crystal	space group	case	theory	remark	result
(Zn, Zr)-codoped w-AlN with Zn on 25% and Zr on 25% of cation sites	-	0 GPa, one Al24Zn12Zr12N48 quasirandom supercell, spatially uniform +P to −P switching through P6_3/mmc	LDA	not checked against measurements	ferroelectric switching barrier 94.7 meV per formula unit; energy difference between the reversed and initial states at fixed dopant positions -4.1 meV per formula unit; switched charge density along c divided by two (Ps) 107.2 μC/cm²
OH-covered amorphous SiO2 (4.1 nm⁻²)	-	etch step (*O)SiF3 + H2O(g) → *OH + SiF3(OH)(g) (H2O breaking the last Si-O back bond; once the site has reacted with 2 HF), reactant-state bonds at one Si centre: r(Si–F) = 1.57/1.57/1.57 Å, r(Si–O) = 1.59 Å, cell area = 1.45 nm²	r2SCAN+rVV10	one patch of a glass that a learned potential made; one site of one small amorphous model; the surface is metastable, as it has a lower form	bond distance of the new O–H bond in the final state 0.96 Å
amorphous In-Ga-Zn-O (In:Ga:Zn = 3:2:1)	-	Ga atom (bonded to 5 O; 2.24 Å from the defect) at an O vacancy (charge +2; the missing O was bonded to 2 In and 2 Ga; nearest metals In at 2.2 Å, Ga at 2.2 Å, Ga at 2.3 Å, In at 2.4 Å and In at 3.0 Å)	HSE06 on r2SCAN geometries	such values missed their lab check; a learned potential made the glass; includes a lasting rearrangement of the glass	C_Q(⁷¹Ga) 17.0 MHz
amorphous LaAlO3	-	reaction La-O + NH3 → La-NH2 + H-O of one molecule with one La-O bond, at one 2.59 Å bond picked as typical, with the attacked La bonded to 7 O, and the leaving O to 1 Al and 3 La at angles of 92°, 99° and 102° to the bond	PBE0-D3(BJ) on r2SCAN+rVV10 geometries	a learned potential made the glass	calculated zone-centre energy gap of the cell prior to the molecule's arrival 6.04 eV; calculated band gap Eg of the simulation cell (Γ point, pre-reactive complex) 6.14 eV; calculated HOMO–LUMO gap of the product cell at Γ 6.03 eV
an O vacancy in amorphous In-Ga-Zn oxide (In:Ga:Zn = 1:2:1)	-	171-atom sample no. 6	DD-PBE0	a learned potential made the glass; not checked against measurements	percolation barrier for migration, referenced to the deepest site, charge +2 1.48 eV
Si0.5Ge0.5(100) surface with OH bound to the Si atom and H to the Ge atom of each dimer, on alternating sides of the row	-	C atom (in CH3; bonded to 3 H, and to Si of the surface) of reacted InMe3 (split into C2H6In (on Ge and O) and CH3 (on Si)), 0.82 nm⁻² coverage	HSE06 ΔSCF on r2SCAN+rVV10 geometries	not checked against measurements; one random arrangement of the alloy; other products may be lower	C 1s core-level shift (CLS) referenced to C with 3 H and one In as bonded neighbors in the free TMIn molecule -1.01 eV
indium gallium zinc oxide (InGaZnO4)	P2/m	(Al(Zn)–O(i)) defect complex, Ga and Zn ordered in rows, charge -1, C1 symmetry, local vibrational mode: the 2nd highest of 5 found about its light atoms	r²SCAN	its lab check passed, but had no case like this; further local modes may be missing	mode frequency (harmonic) 909 cm^-1; harmonic mode frequency ω (84-site supercell, Brillouin zone sampled at one point) 918 cm^-1; harmonic LVM frequency with one ¹⁶O located 1.78 Å from the defect Al replaced by ¹⁸O 875 cm^-1
one He atom on free-standing graphene with a 21.8° tilt boundary of pentagons and heptagons	-	TS geometry for crossing the membrane	r2SCAN+rVV10	-	absolute height relative to the sheet midplane 0.06 Å; lateral offset from the center of the defect 0.02 Å; q_Bader(He) -0.07 e; smallest separation between the guest helium and any carbon atom of the host sheet 1.63 Å; pore widening, taken as the average in-plane shift of the nearest atoms away from the guest 0.06 Å; maximum displacement magnitude u_max among sheet atoms 0.35 Å
a free-standing (110) film of 4 cation layers cut from rutile (P42/mnm) TiO2	-	2×1 cell, with 2 H2O taken up on each face per 38 Å² cell	r2SCAN+rVV10	not checked against measurements	cation layer 1 effective coordination number (layers numbered from the surface, mean of top and bottom) 5.4; cation layer 2 effective coordination number (layers numbered from the surface, mean of top and bottom) 5.7
TiAl	P4/mmm	free-standing 0.61 nm thick (001) film, indices of the four-atom cell, 3 atomic layers, both faces Al-terminated, 300 K, current along [1-10]	RPBE on rescaled r2SCAN geometries	not checked against measurements	ballistic conductance per unit width G/W 3.03 G₀/nm; area-normalized ballistic conductance 0.381 ×10¹⁵ S/m²; ballistic conductance per unit area relative to bulk 0.452; conductivity relative to bulk at the same constant relaxation time 0.391
wurtzite AlN	P6_3mc	N(Al) center, charge -2, spin 1, about Cs symmetry, nucleus: Al with 4 N at 1.88 to 1.89 Å, 4.47 Å from the atom with the most spin, mean of 2 alike	r2SCAN on HSE06 geometries	-	²⁷Al CQ -0.82 MHz; spin density integrated over the atom's Voronoi cell 0.002 electrons
SiH2I2 adsorption complex on fully NH-terminated TiN(111), the NH sitting in the following N layer positions	-	molecularly adsorbed at 1.08 per nm²	r2SCAN+rVV10	an idealized termination; at best metastable, as a reacted form is lower in r2SCAN+rVV10	distortion energy of the surface on adsorption 0.01 eV; molecular deformation energy on adsorption 0.00 eV; interaction energy of the deformed adsorbate and surface -0.48 eV; non-local dispersion part of the adsorption energy -0.35 eV; zero-point vibrational energy difference upon adsorption 0.00 eV; top harmonic vibrational wavenumber of the adsorbate 2252 cm^-1
clean copper (111) surface	-	reaction C4H10O3P* → C4H9* + HO3P* at a full inhibitor layer of butylphosphonic acid (bound by BuPO3H2 → PC4H10O3* + ½ H2; 5.4 per nm²), cell footprint 1.48 nm²	transition-state theory on optB88-vdW//r2SCAN+rVV10	r2SCAN+rVV10 missed its lab check on layers' densities and losses; a higher saddle may lie on the way; a surface atom is also pulled from its site; other bonds change too; with estimated vibrations	log10 k_fwd (k_fwd in s⁻¹) at 250 °C -11.5
clean (001) surface of silicon with 2×1 periodicity	-	reaction H2S(g) → SH* + H* (dissociative adsorption) at neighbouring atoms of two dimers in one row (bare Si and bare Si), cell cross-section 2.36 nm² parallel to the surface	r2SCAN+rVV10	this method missed its lab check on barriers; no saddle was found; the barrier from the intact adsorbed state is unknown	activation energy relative to the initial point of the path 0.00 eV
amorphous MoO3 with 4.1 OH per nm² (a model of molybdenum's native oxide)	-	pyridine adsorbed, 1.46 nm² cell	ωB97M-V//r2SCAN+rVV10	not checked against measurements; one patch of a glass that a learned potential made	energy of molecular adsorption, with negative values meaning bound -0.91 eV
MoCl5 adspecies on the Si termination of Mo5Si3(110)	-	-	optB88-vdW//rev-vdW-DF2	the same calculation in rev-vdW-DF2 missed its lab check	chemisorption or physisorption energy (negative if bound) -3.77 eV; formation energy (reference species: Mo(s), HCl(g), H2(g)) -4.79 eV